| formula | system | theory | remark | In 1s XPS binding energy shift (initial-state approximation) referenced to the mean of all In sites in the defect-free film [eV] | In 1s binding energy shift in the initial-state approximation, relative to the same atom without the defect [eV] |
|---|---|---|---|---|---|
| low-density a-InGaZnO4 (ρ = 4.75 g/cm³) | In atom (bonded to 5 O; 3.55 Å from the defect) at an O vacancy (charge 0; the missing O was bonded to 2 In, 1 Ga and 1 Zn; nearest metals Zn at 1.8 Å, Ga at 1.9 Å, In at 2.6 Å, In at 2.6 Å and Ga at 3.3 Å) | r2SCAN meta-GGA | not checked against measurements; a learned potential made the glass; with the core hole its sign may differ | -0.47 | -0.02 |